Simulation summary

Crystal; Space group; Method; Formation energy [eV atom⁻¹]
Cr2SbBr2I; No. 25; LDA; -0.4
In3NiCo2; No. 164; PET-OMat-S (machine-learned potential); 0.1
Ge2ZrNbO6; No. 25; SevenNet-l3i5 (machine-learned potential); -2.0
warwickite-type Fe2BO4; No. 62; PBE+U; -2.1